DFT results

Sn2GeSi in Fmm2; DFT-PBEsol; frequency of the lowest Γ-point optical mode (negative values denote imaginary frequencies): 49.88 1/cm
ZnSiPSb in Cc, -0.75% biaxial strain in the (001) plane; DFT-PBEsol; volume: 22.3 A^3/atom
Ba2CuNiO4 in #12; hybrid DFT (HSE06); net magnetization: 0.12 μB per atom
Ga2Al2PBi3 in #38; DFT-PBEsol; volume: 28.6 A^3/atom
Ga2PN in P3m1; DFT (r2SCAN); computed band gap E_g: 0.00 eV
ordered SnS0.4Se0.4Te0.2 in #160, biaxially strained by +2.4% in the (10-10) plane; HSE03; average in-plane stress (tensile positive): 1.154 GPa
Ca2Pt5AuAl4 in #65; optB88-vdW; volume: 18.3 A^3/atom
Ge4STe3 in C2/m; PET-OMat-S (machine-learned potential); Hill shear modulus: 30.30 GPa; Hill-averaged Young's modulus: 75.06 GPa; Poisson's ratio (Voigt–Reuss–Hill average): 0.238; longitudinal acoustic velocity (polycrystalline average): 3.903 km/s; polycrystalline transverse sound velocity: 2.287 km/s; elastic Debye temperature θ_D: 257.3 K